Computed values

Formula & Case & Theory & Remark & Barrier to permeation (highest point of the easiest path through the glass, relative to the free gas) [eV] & Barrier to diffusion (highest point of the easiest path through the glass, relative to the lowest site) [eV] & Zero-point correction to the barrier to permeation [eV] \\
\hline
amorphous TiSi$_2$O$_6$ network & one NH3 molecule, at one cell's bottleneck, in a ring of 5 Ti, 7 Si and 12 O atoms, centred 1.95 Å from the nearest atom of the undisturbed glass, closest contact H to O 2.20 Å & r²SCAN+rVV10 & not checked against measurements; a learned potential made the glass; a lower path may be missing & 0.03 & 1.29 & 0.10 \\